Computed values

According to DFT-PBE, InZn$_2$Y$_2$ (P4/mbm) has an enthalpy of formation of -0.45 eV per atom. According to DFT-r2SCAN, Au$_2$PdO$_4$ (Cmmm) has an enthalpy of formation of -0.26 eV per atom. According to DFT-r2SCAN, melilite-type Be$_2$Y$_2$SiO$_7$ has an enthalpy of formation of -3.45 eV per atom. At the DFT-HSE06 level, TlCs$_3$F$_4$ (Pm$\bar{3}$m) shows an enthalpy of formation of -2.43 eV per atom. At the DFT-r2SCAN level, Ba2Pd4Sb2S (P-3m1) shows an enthalpy of formation of -1.06 eV per atom. According to DFT-r2SCAN, ordered CaHf$_{0.5}$Zr$_{0.5}$N$_2$ (R$\bar{3}$m) has an enthalpy of formation of -1.79 eV per atom. According to r2SCAN+D4, Ge$_2$TeI$_2$ (P$\bar{3}$m1) has an enthalpy of formation of -0.17 eV per atom. At the DFT-r2SCAN level, rock-salt chromous sulfide shows an enthalpy of formation of -0.89 eV per atom. Experimentally, CrS (phase not stated) has a formation enthalpy of -155.64 kJ/mol, or -0.80657 eV/atom (298 K). According to DFT-r2SCAN, RbNaSiO3 (Pc) has an enthalpy of formation of -2.50 eV per atom. At the DFT-PBE level, BeAsH (R3m) shows an enthalpy of formation of 0.11 eV per atom. According to DFT-r2SCAN, Pd$_2$Ca$_2$NH (Pmmm) has an enthalpy of formation of -0.65 eV per atom. According to optB86b-vdW, Ga$_2$In$_3$Cl$_7$ (R3) has an enthalpy of formation of -1.07 eV per atom.